DFT results

Compound	Space group	Method	Result
C1 In1 Yb3	Pm-3m	r2SCAN	states at the Fermi level 2.33 per eV per atom
Ag1 Pd5 Zn4	P4/mmm	r2SCAN	mean interband ε2 from 800 to 2500 nm 17
MnFe2SnC	C2/m	r2SCAN	mean Bader basin volume (Mn) 10.8 Å³; mean Bader basin volume (Fe) 11.2 Å³; mean Bader basin volume (Sn) 20.0 Å³; mean Bader basin volume (C) 10.0 Å³
Ag6 Se1 Te2	C2/c	r²SCAN+rVV10	energy of formation -0.03 eV per atom
Ga2 Ge4 La3	C2/m	r2SCAN	resistivity times mean free path along worst axis 30.9 ×10⁻¹⁶ Ω m²
Ga1 Ni1 Te1	R-3m	HSE06	calculated band gap 0.00 eV
I6 Li1 U1	P-31m	r²SCAN+rVV10	hole mass (in the ab plane) 1.1 m_e; hole mass (along c) 1.6 m_e
Ga1 Ru4 V3	Pmmm	r2SCAN	colour CIELAB (L*) 83; colour CIELAB (a*) -1; colour CIELAB (b*) 0.00; colour CIELAB (C*) 1
Al1 Fe2 Ge1	P4/mmm	r2SCAN	nearest neighbours (Fe–Al) 2.52 Å; nearest neighbours (Fe–Ge) 2.52 Å
Au1 C1 V3	Pm-3m	r2SCAN	reflectance (450 nm) 52 %; reflectance (550 nm) 55 %; reflectance (633 nm) 58 %; reflectance (650 nm) 59 %
Cs2 O6 Pb1 Pu1	C2/m	r2SCAN	energy of formation -1.95 eV per atom
In1 Nb1 O6 Sr2	C2/m	r2SCAN	mean Bader basin volume (Sr) 16.4 Å³; mean Bader basin volume (In) 11.1 Å³; mean Bader basin volume (Nb) 8.7 Å³; mean Bader basin volume (O) 13.7 Å³
Au2 Sn2 Sr1	P4/nmm	r2SCAN	density 9.48 g/cm³
Ba3Pu2O7	I4/mmm	HSE06	calculated least direct gap 3.64 eV
RbMnO4	Pnma	r2SCAN	electron mass (along a) 4.5 m_e; electron mass (along b) 7.0 m_e; electron mass (along c) 9.1 m_e
C9H10N4O2	P-1	r²SCAN+rVV10	bulk modulus 13 GPa